Calculated properties

CsCu2Br3 in Cmcm by r²SCAN, of the electrons alone => refractive index 1.874, birefringence 0.089
half-Heusler ZrIrSb by r²SCAN, of the electrons alone => refractive index 3.831, birefringence 0.000
KBH4 in F-43m by r²SCAN, of the electrons alone, at long wavelengths => refractive index 1.436, birefringence 0.000 [experiment: refractive index = 1.494 (cubic, at 589 nm)]
BeB2Se4 in Pc by r²SCAN, of the electrons alone => refractive index 2.628, birefringence 0.068
Na3VO4 in P21 by r²SCAN, of the electrons alone, at long wavelengths => refractive index 1.644, birefringence 0.016
Ca4BiSbO in I4mm by r²SCAN, of the electrons alone, at long wavelengths => refractive index 2.850, birefringence 0.102
Li3Sn2Cl7 in Cm by PBEsol, of the electrons alone, at long wavelengths => refractive index 2.092, birefringence 0.146
PbGe2Br3Cl3 in P1 by r²SCAN, of the electrons alone, at long wavelengths => refractive index 2.099, birefringence 0.281